DFT results

formula, system, theory, remark, minimum energy thermochemically required for the reaction at 0 K [eV]
loss of Cl⁻ from CrOCl on gas-phase electron attachment to leave neutral CrO, -, PBE0-D3(BJ)//ωB97X-D3(BJ), not checked against measurements, 0.73
the gas-phase ion-pair formation e⁻ + MeOH → OCH3⁺ (rearranged) + H⁻ + e⁻, parent molecule: methanol, ωB97M-V//ωB97X-D3(BJ), not checked against measurements, 10.76
the gas-phase dissociative ionization e⁻ + SiPhCl2 → SiCl2 + Ph⁺ + 2 e⁻, -, B2GP-PLYP-D3(BJ)//ωB97X-D3(BJ), not checked against measurements, 10.74
loss of Cl⁻ from MgCl(SH) on gas-phase electron attachment to leave neutral Mg(SH), -, PBE0-D3(BJ)//ωB97X-D3(BJ), not checked against measurements, 1.11